When ordered Ag$_{2}$Si$_{0.5}$Ge$_{0.5}$STe$_{2}$ (Cm) (1 + 1 superlattice) is calculated with HSE06, the density is 5.546 g/cm³, the mean distance to the nearest neighbour is 2.448 Å, the lattice constant a is 7.425 Å, the lattice constant b is 13.25 Å, the lattice constant c is 6.736 Å and the β of the conventional cell is 90.91 °.
When Pd$_{3}$Al (Pm$\bar{3}$m) is calculated with r²SCAN, the density is 9.905 g/cm³, the mean distance to the nearest neighbour is 2.738 Å, the lattice constant a is 3.872 Å and the mean distance from Al to its 12 nearest neighbours is 2.738 Å.